Calculated properties

We ran r²SCAN on the Ti-O pair (Ti on Mo's site and interstitial O) in Mo (Im-3m) (separated by 1.94 Å, 2 host atoms adjacent to both, 3 Mo around O, 108-site supercell) and found that its shortest oxygen-molybdenum distance is 1.94 Å.